DFT results

r2SCAN gives orthorhombic Cu<sub>2</sub>CdGeSe<sub>2</sub>Te<sub>2</sub> (#42) a lowest optical phonon at the zone centre (negative if imaginary) of 43.75 cm⁻¹, a mean lattice thermal conductivity at 300 K of 3.749 W/(m K) and a mean lattice thermal conductivity at 300 K with a single isotope of each element of 3.789 W/(m K).

r2SCAN predicts that cubic Cu<sub>2</sub>Al (#225) has a density of 5.732 g/cm³, a mean distance to the nearest neighbour of 2.438 Å, a lattice constant a of 5.631 Å and a mean distance from the Cu site to its 4 nearest neighbours of 2.438 Å.

PBEsol gives hexagonal Ru<sub>3</sub>Zn (#187) a density of states within about 0.2 eV of the Fermi level of 0.576 states/eV per atom, a mean Fermi velocity of 5.052 10⁵ m/s, a shear modulus (Hill average) of 146.5 GPa, a Young's modulus (Hill average) of 370.5 GPa, an elastic constant C11 of 514.0 GPa and an elastic constant C12 of 157.4 GPa.

vdW-DF3-opt2 gives trigonal HfRe<sub>3</sub>S<sub>6</sub>Te<sub>2</sub> (#156) a volume of 20 Å³ per atom.